compound & symmetry & case & method & remark & result \\
\hline
VMoTaO6 & P-421m & - & DFT-PBEsol & - & density of states N(E) averaged over approximately E_F ± 0.4 eV 0.328 states/eV per atom \\
Y2ZrInO & P4/mmm & Zr_Y^0, 30-atom simulation cell, with respect to the elemental phases & OFR2 & doubtful: it includes the strain energy of another functional's geometry & formation energy E_f 0.59 eV \\
LaPt2Zn3 & P6/mmm & Ag substituting for Zn, 1 in 18 & DFT-HSE06 & - & density of states N(E) averaged over approximately E_F ± 0.4 eV 0.354 states/eV per atom \\
BaIrAlO6(11-20) & P312 & thickness t = 10.1 Å & DFT-PBEsol & - & specific surface energy 0.74 J/m^2 \\
Fe11Si & Cmmm & (010) surface, 17.7 Å film & DFT-r2SCAN & - & specific surface energy 2.68 J/m^2 \\
RhSb3S8 & R-3m & sheet, 2 layers & r²SCAN+D3(BJ) & - & mean nearest-neighbor separation 2.475 Å; height difference Δz between the highest and lowest atoms 8.894 Å; avg. interlayer spacing 5.753 Å \\
Ir2AuZn3 & Cmmm & Au_Ir^0, simulation box of 24 atoms & DFT-r2SCAN & - & greatest distance moved by any host atom 0.067 Å \\
NbW5Mo2 & C2/m & H_i^0, 24-atom simulation cell, with respect to the elemental phases & DFT-HSE06 & doubtful: it includes the strain energy of another functional's geometry & formation energy E_f 0.38 eV \\